With r2SCAN+rVV10, we obtain for a surface O atom (bonded to 2 Ta; accepting an H bond from N; 1.9 Å below the adsorbate-free surface's top heavy atom) beside reacted Hf(NMe2)4 (turned into C8H26HfN4 (with H2 from the slab, on O)) on amorphous Ta$_{2}$O$_{5}$ with a surface OH density of 4.7 nm⁻² (surface coverage 0.79 nm⁻²) (remark: one small patch, and a learned potential made the glass; the surface is metastable, as it has a lower form; other products may be lower) a minimum O–Ta bond length of 1.92 Å, a maximum O–Ta bond length of 1.95 Å and an acceptor···H separation in the H bond accepted from N–H of 2.05 Å. With r2SCAN+rVV10, we obtain for an O atom (bonded to 3 Ta of the surface; one of 3 alike) of reacted RuO4 (split into ORu (on Ta) and 3 × O (on Ta)) on Ta(110) (clean surface) (surface coverage 0.81 nm⁻²) (remark: other products may be lower) a minimum adsorbate–substrate bond length d(O–Ta) of 2.01 Å, a d$_{max}$(O–Ta_surf) of 2.13 Å and a Δz above the uppermost heavy atom of the adsorbate-free surface of 1.2 Å.